DFT results

formula & symmetry & system & theory & remark & result & observed \\
\hline
Mg3CdZn2O6 & P3m1 & N substituting for O (site 4 of 6), 1 in 18 & SevenNet-l3i5 (machine-learned potential) & - & substitution energy 3.98 eV & - \\
BiSbSeS2 & R3m, No. 160 & - & PBE+D3(BJ) & - & elastic modulus C33 43.03 GPa; elastic modulus C44 25.44 GPa; highest Γ-point phonon frequency of the simulation cell 256.1 cm⁻¹; mixing enthalpy with respect to R3m BiSbS3 and R3m BiSbSe3 -12.54 meV/atom & - \\
zircon-type ZrSiO4 & - & - & PBEsol & - & lattice parameter a 6.618 Å; c 5.986 Å; D_calc 4.644 g/cm3; avg. NN distance rNN 1.715 Å; separation of the closest pair of atoms 1.633 Å & a = 6.58, c = 5.93 Å (zircon), density = 4.7 g/cm³ (zircon, mineral) \\
vanadium cobalt silicide VCoSi & F-43m, No. 216 & (110) facet, 11.5 Å thick layer & r²SCAN & doubtful: the gap is so narrow that the bands may be crossed or inverted & theoretical minimum direct band gap 0.069 eV & - \\
Bi3AsSe6 & Cm, No. 8 & two-dimensional crystal, 2L & PBE+D3(BJ) & doubtful & EA 5.11 eV & - \\
zirconium titanium nitride ZrTi5N6 & P-3m1, No. 164 & neutral vacancy on the Ti sublattice (V_Ti) (site 1 of 3), supercell of 48 atoms & PBEsol & - & mean density of states in a window of roughly ±0.4 eV centred on EF 0.362 states/eV per atom & - \\
CdP2 & Pna21 & (010) surface, 5.5 Å film & PBE+D3(BJ) & - & IP 4.46 eV & - \\
tantalum niobium nitride TaNb5N6 & R32, No. 155 & - & r²SCAN & - & mean density of states in a window of roughly ±0.4 eV centred on EF 0.090 states/eV per atom & - \\
CoCr3S4Br4 & Amm2, No. 38 & two-dimensional crystal, number of layers: 1 & rev-vdW-DF2 & - & formation enthalpy -0.76 eV/atom & - \\
Hf3Se2S3Te & - & two-dimensional crystal & PBE & - & IP 5.65 eV & - \\
Si3CGe2(11-20) slab & P3m1, No. 156 & 7.3 Å thick layer & PBE & - & mean density of states in a window of roughly ±0.2 eV centred on EF 0.229 states/eV per atom & - \\
Pt2HfSeTe5 & P3m1, No. 156 & - & PBE+D3(BJ) & - & mean density of states in a window of roughly ±0.4 eV centred on EF 0.323 states/eV per atom & - \\
BiSbTe3 & C2/m, No. 12 & - & GLLB-SC & - & theoretical minimum direct band gap 0.343 eV & - \\
intermetallic MnCoNi2(110) slab & Pmmm, No. 47 & 4.1 Å thick layer & PET-OMat-S (machine-learned potential) & - & specific surface energy 1.90 J/m² & - \\
indium gallium aluminum arsenide InGaAlAs3 & P3m1, No. 156 & (11-20) facet, 6.2 Å thick layer & PBE & doubtful: it includes the strain energy of another functional's geometry & specific surface energy 0.59 J/m² & - \\
ordered RbAuI0.5Cl2.5 & P1, No. 1 & - & PBEsol & - & atomic volume 30.3 Å³ per atom & - \\
antimony selenide & - & neutral antisite Sb on the Se sublattice (Sb_Se) (3-fold site) in a sheet, in the selenium-rich limit, using a cell of 35 atoms & r²SCAN & doubtful: it includes the strain energy of another functional's geometry & E_form 1.82 eV & - \\
indium monotelluride & P63/mmc, No. 194 & two-dimensional crystal, 2L & PBE+D3(BJ) & - & IP 5.05 eV & - \\
lithium silver chloride LiAgCl2 & P4/mmm, No. 123 & - & HSE06@PBE & - & theoretical band gap Eg 2.84 eV & - \\
open-framework silicon (Si24) & Cmcm, No. 63 & neutral vacancy (V_Si) (site 1 of 3), vs. pure elements, 36 atoms/cell & r²SCAN & - & E_form 3.84 eV & - \\
ordered In0.5Ga0.5P0.5As0.5(11-20) slab & P3m1, No. 156 & 4.1 Å thick layer & PBE & doubtful: it includes the strain energy of another functional's geometry & specific surface energy 0.36 J/m² & - \\
beta-lithium sulfate(001) slab & P21/c, No. 14 & 8.0 Å thick layer & PBE & - & specific surface energy 0.23 J/m² & - \\
ZrTi3N4 & C2/m & (010) surface, 6.1 Å film & PBE & doubtful: it includes the strain energy of another functional's geometry & specific surface energy 2.66 J/m² & - \\
ordered Ge0.7Si0.3 & Cm, No. 8 & neutral interstitial Li atom (Li_i), in the germanium-rich limit, using a cell of 30 atoms & PET-OMat-S (machine-learned potential) & - & E_form 0.01 eV & - \\